Crystal; Symmetry; Case; Theory; Remark; Result
Si2CGe; No. 35; +1% [001] uniaxial strain; DFT-PBEsol; -; "density of states within about 0.4 eV of the Fermi level 0.082 states/eV per atom; energy relative to the unstrained cell 0.605 meV/atom; uniaxial stress, positive in tension 1.473 GPa"
La3Au3Al4Ga2; No. 8; -; DFT-PBEsol; -; density of states within about 0.4 eV of the Fermi level 0.519 states/eV per atom
KVO2; No. 12; -; DFT-PBEsol; -; "density of states within about 0.4 eV of the Fermi level 0.637 states/eV per atom; largest spin moment on one atom 1.570 μB"
In5AlN3Sb3; No. 38; -; DFT (r2SCAN); -; density of states within about 0.4 eV of the Fermi level 0.276 states/eV per atom
Mg2Sn5S5Se2; R3m; -0.8% biaxial strain in the (10-10) plane; DFT (LDA); -; density of states within about 0.4 eV of the Fermi level 0.063 states/eV per atom
C26H12Cl4GaSe14; No. 11; -; rVV10; doubtful: the average over energy may be far from the value at the Fermi level itself, and can even change the other way; density of states within about 0.4 eV of the Fermi level 0.057 states/eV per atom
W2IrRh3Al2; No. 42; -; DFT-PBEsol; -; density of states within about 0.4 eV of the Fermi level 0.347 states/eV per atom
Nb4Co3Ni3Cu2; No. 6; -; DFT-PBEsol; -; density of states within about 0.4 eV of the Fermi level 1.226 states/eV per atom
LaY3Ag4O4; I4mm; +2% biaxial strain in the (100) plane, other dimensions held; optPBE-vdW; -; density of states within about 0.4 eV of the Fermi level 0.244 states/eV per atom
CrPd8; I4/mmm; spins ferromagnetic; hybrid DFT (HSE06); -; "density of states within about 0.4 eV of the Fermi level 0.705 states/eV per atom; spin polarisation near the Fermi level 55.86 %; largest spin moment on one atom 3.569 μB"
Ru3CoCu6Al2; No. 8; +3% [010] uniaxial strain; DFT (r2SCAN); -; "density of states within about 0.4 eV of the Fermi level 0.546 states/eV per atom; spin polarisation near the Fermi level -10.46 %; largest spin moment on one atom 2.054 μB"
Au2GaSe3; No. 9; in the Au2GaTe3 lattice; DFT (r2SCAN); -; density of states within about 0.4 eV of the Fermi level 0.509 states/eV per atom